According to HSE06, Mg3SeS2 (#9) has a calculated Eg^dir of 4.08 eV.

According to HSE06, MoMn2P12 (#15) has a calculated Eg^dir of 1.17 eV, a D_calc of 4.51 g/cc and a decomposition energy (negative if stable) of 16 meV/atom.

At the HSE06 level, Ag3BiTe3 (#148) shows a calculated Eg^dir of 1.40 eV.

As measured, CoAs2 (P21/c) has a band gap of 0.35 eV (thermal gap, approximate). At the HSE06 level, clinosafflorite (CoAs2) shows a calculated Eg^dir of 0.40 eV and a calculated band-gap energy (incl. SOC) of 0.27 eV.

According to HSE06, InNb3O9 (P21) has a calculated Eg^dir of 4.42 eV and a calculated band-gap energy (incl. SOC) of 4.29 eV.

At the HSE06 level, BaSr2O3 (#71) shows a calculated Eg^dir of 3.95 eV.

According to HSE06, Cs2WSe4 (Pnma) has a calculated Eg^dir of 2.26 eV.

At the HSE06 level, LiSbSe2 (#166) shows a calculated Eg^dir of 1.11 eV.